Simulation summary

Formula; Case; Method; Remark; ⟨ε^S⟩, static relative permittivity; Static εzz at fixed strain, z along the film normal and the fourfold axis at about 55° to z; Minimum principal static dielectric constant (clamped, constant strain); Intermediate principal component of the static permittivity tensor (clamped); Largest principal low-frequency dielectric constant, clamped (fixed strain)
tetragonal (P42/nmc) HfO2 with N on 3.12% of the anion sites and compensating vacancies on 1.56% of the O sites; clamped to the polar phase's (111) plane at -2% biaxial strain, in its own lowest orientation, Hf32O61N2 cell; DFT-LDA; "the same calculation in r2SCAN+rVV10 missed its lab check; the tetragonal cell is distorted, and is tetragonal only on average"; 34.3; 37.9; 20.1; 35.7; 47.1